Calculated properties

The reaction Ge-S + HF → Ge-F + H-S of one molecule with one Ge-S bond in amorphous GeS2 (at one 2.23 Å bond picked as typical, with the attacked Ge bonded to 4 S, and the leaving S to 2 Ge at an angle of 109° to the bond, in the product) was studied in r2SCAN+rVV10 (remark: a learned potential made the glass), where its separation between the Ge under attack and the departing S equals 3.04 Å, its Ge–F distance (attacked atom to the molecule's F) equals 1.76 Å, its distance between the attacking molecule's fluorine and the transferring hydrogen equals 3.91 Å and its S(leaving)–H(transferred) distance equals 1.35 Å.